## monoclinic SnSi2Ge6C [Cm]
r2SCAN results
average nearest-neighbor distance for silicon atoms: 2.379 angstrom
average nearest-neighbor distance for germanium atoms: 2.290 angstrom